a mean-field microkinetic model on optB88-vdW//rev-vdW-DF2 (worse than guessing on published processes) run on thermal Ru ALD on the Ru(0001) surface with Ru(EtCp)(DMPD) precursor followed by H2O co-reactant, doses: 10 Pa for 2 s then 100 Pa for 10 s, with 5 s purges, dmpd: 2,4-dimethylpentadienyl (remark: this model missed its lab check; the model has no sink for the precursor's carbon, so any that stays limits growth; self-limited growth, with solid C favoured; the cycles swing, perhaps falsely, and their mean is taken) finished: net Ru gain per ALD cycle at a substrate temperature of 300 °C = 0.45 atoms/nm²
a mean-field microkinetic model on r²SCAN+rVV10//rev-vdW-DF2 (worse than guessing on published processes) run on thermal ALD of RuSi on Ru/Si-terminated CsCl-type RuSi(110) from Ru(acac)3, then SiH2I2, doses: 10 Pa for 2 s then 100 Pa for 10 s, with 5 s purges, acac: acetylacetonate (remark: this model missed its lab check; the model has no sink for the precursor's carbon, so any that stays limits growth; saturation is unsure, as dense layers rebuild the surface; no growth of RuSi, with solid SiO2 favoured; that may be false, as this functional puts deposition too far uphill) finished: net Ru gain per ALD cycle at a substrate temperature of 100 °C = 0.00 atoms/nm², net Si gain per ALD cycle at a substrate temperature of 100 °C = 0.00 atoms/nm², net Ru gain per ALD cycle at a substrate temperature of 200 °C = 0.00 atoms/nm², net Si gain per ALD cycle at a substrate temperature of 200 °C = 0.00 atoms/nm², net Ru gain per ALD cycle at a substrate temperature of 300 °C = 0.00 atoms/nm², net Si gain per ALD cycle at a substrate temperature of 300 °C = 0.00 atoms/nm²